Task: estimate the HSE06 on r2SCAN+rVV10 geometries result for layered hexagonal (held flat) GaN with Zn on 16.7% of the cation sites and Zr on 16.7% of the cation sites (clamped to the wurtzite phase's (0001) plane at +2% biaxial strain, one quasi-random Ga32Zn8Zr8N48 cell) (remark: not checked against measurements).
Answer: energy of the highest occupied state measured from the wurtzite film's, with the anions as the common reference 0.29 eV and CBM relative to the wurtzite film's CBM (anion-aligned) 0.26 eV

Task: estimate the HSE06 on r2SCAN+rVV10 geometries result for AlN:Zr with compensating cation vacancies, layered hexagonal with the layers fixed flat, cation-site fractions 6.25% Zr and 2.08% vacant (clamped to the wurtzite phase's (0001) plane at -2% biaxial strain, one quasi-random Al44Zr3N48 cell) (remark: not checked against measurements).
Answer: energy of the highest occupied state measured from the wurtzite film's, with the anions as the common reference 0.23 eV and CBM relative to the wurtzite film's CBM (anion-aligned) 0.14 eV

Task: estimate the HSE06 on r2SCAN+rVV10 geometries result for (Mg, Hf) co-doped layered hexagonal AlN with 8.33% Mg and 8.33% Hf on the cation sites, layers held flat (clamped to the wurtzite phase's (0001) plane at -3% biaxial strain, one quasi-random Al40Mg4Hf4N48 cell) (remark: not checked against measurements).
Answer: energy of the highest occupied state measured from the wurtzite film's, with the anions as the common reference 1.28 eV and CBM relative to the wurtzite film's CBM (anion-aligned) 0.56 eV